Calculated properties

Task: estimate the r2SCAN+rVV10 result for CH3F adsorbed on bare Rh(111) (coverage 1.01 per nm², intact).
Answer: length of the shortest adsorbate-to-surface F-Rh bond 2.46 Å, largest Δd(C-F) on adsorption 0.023 Å and largest Δd(C-H) on adsorption -0.002 Å